Calculated properties

compound  space group  system  method  result
Y6Ge2Se3S  P-1  neutral Ge vacancy, 36-atom cell  DFT-PBEsol  average DOS within approximately ±0.4 eV of the Fermi level 0.345 states/eV per atom
monoclinic ScZr5N6  C2/m  -  hybrid DFT (HSE06)  average DOS within approximately ±0.4 eV of the Fermi level 0.254 states/eV per atom
Heusler LiNi2Ge  -  substitutional cobalt on the nickel site (Co_Ni), 1/16 substitution  DFT (r2SCAN)  average DOS within approximately ±0.4 eV of the Fermi level 0.577 states/eV per atom
tetragonal V3Pd2  I4/mmm  -  DFT (r2SCAN)  average DOS within approximately ±0.4 eV of the Fermi level 0.861 states/eV per atom
rhombohedral HfRe3S4Te4  R3m  neutral sulfur vacancy (V_S) (next to 1 Hf and 2 Re), 24-atom host supercell  TM  average DOS within approximately ±0.4 eV of the Fermi level 0.527 states/eV per atom
Zn2Al3  P-3m1  Ga substituting for Al (next to 6 Al and 6 Zn), 1 in 21  MS-PBEl  average DOS within approximately ±0.4 eV of the Fermi level 0.341 states/eV per atom
GdMnSi  P4/nmm  -  HISS  average DOS within approximately ±0.4 eV of the Fermi level 0.431 states/eV per atom; spin polarization around the Fermi energy -23.97 %; maximum spin magnetic moment on a single atom 7.356 μ_B
orthorhombic MoCu2Ru2Ni3  Pmm2  -  hybrid DFT (HSE06)  average DOS within approximately ±0.4 eV of the Fermi level 0.682 states/eV per atom; highest zone-center phonon frequency of the computed cell 282.7 cm⁻¹